DFT results

formula; system; method; remark; harmonic frequency [cm-1]
α-cristobalite SiO₂(101) with a single-silanol density of 4.9 nm⁻²; "band of the antisymmetric N-C stretch of CH3 bonded to N (mixed with the rock of CH3 bonded to N; the higher in wavenumber of 2 such; one mode per cell) at the reacting site after the step O-HfCl3* + Me2NNH2 → O-HfCl2(NHNMe2)* + HCl (earlier: HfCl4 binds at O-H and loses Cl as HCl), 1.6 nm² cell"; r2SCAN+rVV10; "such values missed their lab check in r2SCAN+rVV10; the product may have lower forms"; 1216